With HSE06, we obtain for tetragonal ZrO₂:Y,Ta (P42/nmc, 12.5% Y and 12.5% Ta relative to all cations) (zero stress, one Zr₂₄Y₄Ta₄O₆₄ special quasirandom structure (SQS)) (remark: not checked against measurements) an average high-frequency dielectric constant ε_∞ of 4.65.